At the PBEsol level, a (11-20)-oriented rhombohedral BaIrGa₂ surface in R-3m (thickness t = 4.3 Å) shows a work function of 2.68 eV. At the r2SCAN level, a (110)-oriented tetragonal V₅WRu₄ surface in P4/mmm (thickness t = 6.3 Å) shows a work function of 4.76 eV. According to r²SCAN+SOC, a (10-10)-oriented hexagonal Ta₂RuAl₃ surface in P6₃/mmc (thickness t = 13.3 Å) has a work function of 4.13 eV. At the optB88-vdW level, a (100)-oriented orthorhombic TiV₅ surface in Cmmm (thickness t = 10.8 Å) shows a work function of 4.35 eV. According to r2SCAN, a (110)-oriented tetragonal La₂ZnIn surface in P4/mmm (thickness t = 5.3 Å) (remark: doubtful: the cells may differ in a second way, such as a distortion that only some of them made, so their differences needn't come from the stated change) has a work function of 2.94 eV. At the GAM level, the (11-20) surface of LaIrAs2 in R-3m (8.1 Å film) shows a work function of 3.62 eV. At the rVV10 level, a (010)-oriented orthorhombic UCoGe surface in Pnma (thickness t = 4.3 Å) shows a work function of 4.39 eV. At the HISS level, the (11-20) surface of SrCa3Cu4 in P3m1 (6.2 Å film) shows a work function of 3.18 eV. According to vdW-DF3-opt2, a (11-20)-oriented film of Ba₅Sr₂ (roughly 10 Å in thickness, corresponding to a {110} face of the cubic parent) has a work function of 2.67 eV. According to HSE03, the (10-11) surface of MoPd4 in R-3m (4.7 Å film) has a work function of 4.78 eV. According to r²SCAN+rVV10, a (110)-oriented monoclinic Sc₅Fe surface in C2/m (thickness t = 12.2 Å) has a work function of 2.90 eV. According to vdW-DF-C09, a (10-11)-oriented rhombohedral Y₄Ir₂Pd surface in R-3m (thickness t = 8.2 Å) has a work function of 2.12 eV. At the HSE06 level, a (10-10)-oriented hexagonal ScPtNiGa surface in P6₃mc (thickness t = 3.6 Å) shows a work function of 3.73 eV. According to r2SCAN, a (100)-oriented film of Au₄Ag₅In (~7 Å thick, indexed on the ordered crystal's axes, outermost Ag replaced by Pt) (remark: doubtful) has a work function of 4.99 eV. According to optB86b-vdW, a 2D form of orthorhombic CuAsSe₂ in Pnma (2 layers thick) has a work function of 4.67 eV. At the BEEF-vdW level, a (10-10)-oriented hexagonal UOs₂ surface in P6₃/mmc (thickness t = 4.7 Å) shows a work function of 3.88 eV.